compound, system, method, remark, result
MoF₆ on clean Mo(110), "molecular adsorption, coverage 0.89 nm⁻²", rev-vdW-DF2, "the same calculation in r2SCAN+rVV10 missed its lab check; at best metastable, as a reacted form is lower in r2SCAN+rVV10", "adsorption energy, defined as E(adsorbate/surface) − E(surface) − E(free adsorbate) -2.53 eV"
CF₄ on bare C-type (bixbyite) In₂O₃(111), "molecular adsorption, coverage 0.56 nm⁻²", HSE06-D3//r2SCAN+rVV10, not checked against measurements, "adsorption energy, defined as E(adsorbate/surface) − E(surface) − E(free adsorbate) -0.23 eV"
AlF₂I on the Al/Ir-terminated (110) surface of IrAl, -, rev-vdW-DF2, "this method missed its lab check; a pose with a barely broken bond is lower; some starts fell apart, so it may be short-lived", "energy of adsorption (negative = exothermic) -2.63 eV; formation energy ΔEf with respect to solid aluminum and gaseous HF, HI and H₂ -6.01 eV"
CH₃CCN(CH₃)CH₃ on the Al/Ni-terminated (110) surface of NiAl, -, RPBE//rev-vdW-DF2, the same calculation in rev-vdW-DF2 missed its lab check, "energy of adsorption (negative = exothermic) -0.76 eV; formation energy (gas-phase references: CH₄, NH₃, H₂) 7.06 eV"
ClF₃ on 4H-polytype SiC(0001) whose top Si atoms each carry one OH, "molecular adsorption, coverage 1.02 nm⁻²", ωB97M-V//r2SCAN+rVV10, not checked against measurements; an idealized termination, "adsorption energy, defined as E(adsorbate/surface) − E(surface) − E(free adsorbate) -0.38 eV"
Ru(tmm)(CO)3 adsorbed on Ru(0001) precovered with 7.5 H per nm², "1.59 nm² cell, tmm: trimethylenemethane", RPBE//rev-vdW-DF2, the same calculation in rev-vdW-DF2 missed its lab check on clean surfaces; an adsorbed state may be short-lived, energy of adsorption (negative = exothermic) -0.71 eV; adsorption energy difference from the bare surface (positive if weaker) 0.36 eV
Al(Me-amd)(CH3)2 adsorbed on Ni(111), "Me-amd: N,N'-dimethylacetamidinate", rev-vdW-DF2, this method missed its lab check, "energy of adsorption (negative = exothermic) -1.80 eV; formation energy ΔEf with respect to solid aluminum and gaseous CH₄, NH₃ and H₂ 2.79 eV"
(CH₃)₃CNH₂/Mo₃Si(110) (Si-terminated), -, RPBE//rev-vdW-DF2, the same calculation in rev-vdW-DF2 missed its lab check, "energy of adsorption (negative = exothermic) -0.30 eV; formation energy (gas-phase references: CH₄, NH₃, H₂) 3.03 eV"
acetylacetone (enol) adsorbed on a free monolayer of MoS2, "coverage 0.72 per nm², intact", HSE06-D3//r2SCAN+rVV10, not checked against measurements, "adsorption energy, defined as E(adsorbate/surface) − E(surface) − E(free adsorbate) -0.70 eV"
TiCl₄ adsorption on TiN(111) carrying a complete O overlayer in the positions of the next N plane, "molecular adsorption, coverage 1.08 nm⁻²", r2SCAN+rVV10, not checked against measurements; an idealized termination, "adsorption energy, defined as E(adsorbate/surface) − E(surface) − E(free adsorbate) -0.45 eV"
SiH4 adsorbed on graphite(0001), "molecular adsorption, coverage 0.77 nm⁻²", RPA@PBEsol//r2SCAN+rVV10, not checked against measurements, "adsorption energy, defined as E(adsorbate/surface) − E(surface) − E(free adsorbate) -0.19 eV"
butanal adsorbed on α-cristobalite SiO2(101) with 2.4 OSiMe3 and 2.4 OH per nm², "molecular adsorption, coverage 0.61 nm⁻²", ωB97M-V//r2SCAN+rVV10, "not checked against measurements; distant slab atoms move, so it may depend on the cell's size; one of several forms of this termination; at best metastable, as a reacted form is lower in r2SCAN+rVV10", "adsorption energy, defined as E(adsorbate/surface) − E(surface) − E(free adsorbate) -0.80 eV"
HfCp(NMe2)3 adsorbed on bare β-Mo2N(001), "molecular adsorption, coverage 0.69 nm⁻²", rev-vdW-DF2, "the same calculation in r2SCAN+rVV10 missed its lab check; the surface is metastable, as it has a lower form", "adsorption energy, defined as E(adsorbate/surface) − E(surface) − E(free adsorbate) -2.75 eV"
adsorbed Zn atom on Ir(111), -, r2SCAN+rVV10//rev-vdW-DF2, the same calculation in rev-vdW-DF2 missed its lab check, energy of adsorption (negative = exothermic) -2.25 eV; formation energy relative to the Zn bulk phase -0.58 eV
"HF adsorbed on fluorinated anatase TiO₂(101), with 5.2 terminal F and 5.2 bridging F per nm²", "molecular adsorption, coverage 0.86 nm⁻²", HSE06-D3//r2SCAN+rVV10, not checked against measurements, "adsorption energy, defined as E(adsorbate/surface) − E(surface) − E(free adsorbate) -0.20 eV"
"NH3 adsorbed on GaN(0001), with three Cl for every four top Ga atoms", "coverage 0.95 per nm², intact", ωB97M-V//r2SCAN+rVV10, "not checked against measurements; distant slab atoms move, so it may depend on the cell's size; the slab has an unscreened polarization field; at best metastable, as a reacted form is lower in r2SCAN+rVV10", "adsorption energy, defined as E(adsorbate/surface) − E(surface) − E(free adsorbate) -1.44 eV"
OH adsorbed on bare α-MoO3(010), "coverage 0.77 per nm², intact", HSE06-D3//r2SCAN+rVV10, not checked against measurements, "adsorption energy, defined as E(adsorbate/surface) − E(surface) − E(free adsorbate) -0.17 eV"
Mo(NMe2)4 adsorbed on bare Cu2O(111), "molecular adsorption, coverage 0.81 nm⁻²", HSE06-D3//r2SCAN+rVV10, "not checked against measurements; partly dissociated, with a bond stretched by over 18%", "adsorption energy, defined as E(adsorbate/surface) − E(surface) − E(free adsorbate) -3.41 eV"
imidazole adsorbed on β-Si3N4(0001) with 6.0 NH2 and 6.0 NH per nm², "molecular adsorption, coverage 0.67 nm⁻²", ωB97M-V//r2SCAN+rVV10, not checked against measurements, "adsorption energy, defined as E(adsorbate/surface) − E(surface) − E(free adsorbate) -0.60 eV"
"HBr on hydroxylated m-HfO₂(1̄11) (2.3 terminal OH, 2.3 bridging OH, 2.3 H₂O per nm²)", "molecular adsorption, coverage 0.76 nm⁻²", HSE06-D3//r2SCAN+rVV10, "not checked against measurements; at best metastable, as a reacted form is lower in r2SCAN+rVV10", "adsorption energy, defined as E(adsorbate/surface) − E(surface) − E(free adsorbate) -0.46 eV"
"ZrCl₄ on AlN(0001), top Al atoms three-quarters NH₂-terminated and one-quarter NH₃-terminated", "molecular adsorption, coverage 1.00 nm⁻²", HSE06-D3//r2SCAN+rVV10, not checked against measurements; the slab has an unscreened polarization field, "adsorption energy, defined as E(adsorbate/surface) − E(surface) − E(free adsorbate) -2.01 eV"
SnCl₂ adsorbed on hydroxylated α-Al₂O₃(0001) with 15.3 × 10¹⁴ bridging OH per cm², "molecular adsorption, coverage 0.73 nm⁻²", rev-vdW-DF2//r2SCAN+rVV10, not checked against measurements, "adsorption energy, defined as E(adsorbate/surface) − E(surface) − E(free adsorbate) -1.81 eV"
"WCl₆ on H-terminated Si₀.₅Ge₀.₅(100)-(2×1), with one H per dimer atom", "molecular adsorption, coverage 0.82 nm⁻²", r2SCAN+rVV10, "not checked against measurements; the gap nearly closes, so it's sensitive to the cell and method; one random arrangement of the alloy", "adsorption energy, defined as E(adsorbate/surface) − E(surface) − E(free adsorbate) -0.64 eV"
MoF6 adsorbed on Si-terminated Mo5Si3(110), -, rev-vdW-DF2, this method missed its lab check, "energy of adsorption (negative = exothermic) -1.53 eV; formation energy relative to Mo(s), HF(g) and H₂(g) -2.97 eV"
AlBrCl₂ on the Al/Sc-terminated (111) surface of Al₃Sc, -, r2SCAN+rVV10//rev-vdW-DF2, the same calculation in rev-vdW-DF2 missed its lab check, "energy of adsorption (negative = exothermic) -2.01 eV; formation energy ΔEf with respect to solid aluminum and gaseous HBr, HCl and H₂ -5.14 eV"
H₂O adsorbate on a bare hexagonal La₂O₃(0001) slab, "molecular adsorption, coverage 0.83 nm⁻²", rev-vdW-DF2//r2SCAN+rVV10, -, "adsorption energy, defined as E(adsorbate/surface) − E(surface) − E(free adsorbate) -0.61 eV"
HiPr-amd adsorbed on Cu(111), "HiPr-amd: N,N'-diisopropylacetamidine", r2SCAN+rVV10//rev-vdW-DF2, the same calculation in rev-vdW-DF2 missed its lab check, "energy of adsorption (negative = exothermic) -1.36 eV; formation energy (gas-phase references: CH₄, NH₃, H₂) 6.24 eV"
CH3NCHC(CH2)OH adsorbed on Ni-terminated δ-Ni2Si(100) (axes b < a < c), -, rev-vdW-DF2, this method missed its lab check, "energy of adsorption (negative = exothermic) -2.06 eV; formation energy referenced to gas-phase CH₄, H₂O, NH₃ and H₂ 3.76 eV"
MeOH adsorbed on bare β-Ga2O3(010), "molecular adsorption, coverage 0.73 nm⁻²", r2SCAN+rVV10, "the surface is metastable, as it has a lower form", "adsorption energy, defined as E(adsorbate/surface) − E(surface) − E(free adsorbate) -1.91 eV"
adsorbed N₂O on Rh(111) with preadsorbed Cl at 6.0 atoms/nm², slab area 1.01 × 10⁻¹⁴ cm² per cell, rev-vdW-DF2, this method missed its lab check on clean surfaces, energy of adsorption (negative = exothermic) -0.52 eV; adsorption energy difference from the bare surface (positive if weaker) 0.08 eV
HF on Si(111) whose top Si atoms each carry one CH₃, "molecular adsorption, coverage 0.87 nm⁻²", r2SCAN+rVV10, not checked against measurements, "adsorption energy, defined as E(adsorbate/surface) − E(surface) − E(free adsorbate) -0.16 eV"
dimethylaluminium chloride adsorbed on adsorbate-free W(110), "molecular adsorption, coverage 0.88 nm⁻²", RPA@PBEsol//r2SCAN+rVV10, "not checked against measurements; the RPA's k-mesh may be too coarse; counts from the monomer, though the vapour can be largely dimers; at best metastable, as a reacted form is lower in r2SCAN+rVV10", "adsorption energy, defined as E(adsorbate/surface) − E(surface) − E(free adsorbate) -1.82 eV"